Simulation summary

With PET-OMat-S (machine-learned potential), we obtain for phosphorus at the tellurium position (P_Te) in Sc6RuTe2 in P31m, no. 157 (1 in 6) a ΔE_sub of -0.41 eV.

With PET-OMat-S (machine-learned potential), we obtain for Nb substituting for Ti in TiMnFe4 in F-43m (1 in 4) a ΔE_sub of 0.41 eV.